Calculated properties

crystal  space group  method  density of states within about 0.2 eV of the Fermi level [states/eV per atom]
Ba3LaN4  I4/mmm  r²SCAN  0.365